Calculated properties

| Formula | Space group | System | experiment | Functional | Remark | ΔH<sub>f</sub> [eV atom⁻¹] |
|---|---|---|---|---|---|---|
| NaAlTe<sub>2</sub> | P-3m1, no. 164 | - | - | SevenNet-0+D3(BJ) (machine-learned potential) | - | -0.6 |
| CoTi<sub>2</sub>Cu<sub>2</sub> | P-3m1, no. 164 | - | - | DFT (r2SCAN) | doubtful | 0.1 |
| CsCaClBr2 | Cmcm | - | - | DFT (LDA) | - | -2.3 |
| SnSe | F-43m | - | SnSe (Pnma): formation enthalpy -88.7 kJ/mol, or -0.46 eV/atom (298.15 K) | DFT-PBEsol | - | -0.1 |
| Co2Pd3Mn4 | C2/m | - | - | PET-OMat-S (machine-learned potential) | - | 0.0 |
| Zr<sub>2</sub>AuZn<sub>3</sub> | R-3m, no. 166 | - | - | PET-OMat-S (machine-learned potential) | - | -0.3 |
| Na<sub>2</sub>UO<sub>4</sub> | Cmmm, no. 65 | - | Na2UO4 (β): formation enthalpy -1884.6 kJ/mol (298.15 K, solution calorimetry) | GAM | - | -2.3 |
| CrPd<sub>2</sub>Cu | Fmmm, no. 69 | - | - | MACE-MPA-0 (machine-learned potential) | - | -0.1 |
| Al<sub>3</sub>PAsSb | P3m1, no. 156 | - | - | DFT (r2SCAN) | - | -0.5 |
| LiN3 | R-3m | - | LiN3 (C2/m): formation enthalpy 0.0285 eV/atom | MACE-MPA-0 (machine-learned potential) | - | -0.2 |
| ZrTaSnS<sub>6</sub> | Cm, no. 8 | - | - | rVV10 | - | -1.1 |
| Pd2AuNiSn4 | P-3m1 | - | - | DFT (LDA) | doubtful: it includes the strain energy of another functional's geometry | -0.4 |
| Mg<sub>3</sub>Zn<sub>3</sub>Se<sub>4</sub>Te<sub>2</sub> | P3m1, no. 156 | - | - | DFT (r2SCAN) | - | -1.0 |
| InAl<sub>5</sub>PSb<sub>5</sub> | P3m1, no. 156 | - | - | TPSS | doubtful: it includes the strain energy of another functional's geometry | -0.1 |
| HgMnSeTe | P3m1, no. 156 | - | - | SOGGA | - | 0.0 |
| HfZrW<sub>2</sub>Si<sub>4</sub> | Pmmm, no. 47 | - | - | OFR2 | doubtful: it includes the strain energy of another functional's geometry | -0.1 |
| YAgSe2 | P-421m | - | - | PET-OMat-S+D3(BJ) (machine-learned potential) | - | -1.3 |
| Zr5Tl | P-62m | - | - | RPA@r2SCAN | - | 0.0 |
| Sr<sub>4</sub>As<sub>2</sub>O | I4mm, no. 107 | - | - | DFT-PBEsol | - | -1.6 |
| TiGeO4 | C2/m | - | - | SCAN | doubtful: it includes the strain energy of another functional's geometry | -2.6 |
| Sr<sub>2</sub>FePtO<sub>6</sub> | R-3, no. 148 | - | - | DFT-PBEsol | doubtful | -1.8 |
| NaLi<sub>3</sub>O<sub>4</sub> | P-1, no. 2 | P-1 ordering, 44% unlike pairs | - | DFT (r2SCAN) | doubtful: a label or description may not fit the structure that was computed | -1.4 |
| FeCoPtPd | Pmmm | - | - | DFT (LDA) | doubtful: it includes the strain energy of another functional's geometry | 0.0 |
| Hf3VMoC5 | Cm | - | - | DFT (r2SCAN) | - | -0.7 |
| Mo<sub>3</sub>S<sub>5</sub>Se | R3, no. 146 | - | - | rev-vdW-DF2 | - | -0.8 |
| Ca<sub>3</sub>TiAl<sub>2</sub>O<sub>9</sub> | P-3m1, no. 164 | - | - | TPSS | doubtful: it includes the strain energy of another functional's geometry | -2.9 |
| ZrPtS<sub>3</sub>Se | Pm, no. 6 | - | - | rev-vdW-DF2 | - | -1.0 |
| Gd<sub>3</sub>Pb<sub>7</sub> | Cmmm, no. 65 | - | - | MACE-MPA-0 (machine-learned potential) | - | -0.4 |
| Al<sub>7</sub>PSb<sub>6</sub> | I-4m2, no. 119 | - | - | N12 | - | -0.1 |
| MoNbAs<sub>3</sub> | C2/m, no. 12 | - | - | PET-OMAD-S (machine-learned potential) | - | -0.4 |
| La<sub>2</sub>CuAu<sub>3</sub>Sn<sub>4</sub> | P-4m2, no. 115 | - | - | DFT-PBEsol | - | -0.6 |
| Cu<sub>4</sub>In<sub>3</sub>Sb | Cmmm, no. 65 | - | - | PET-OMat-S (machine-learned potential) | - | 0.2 |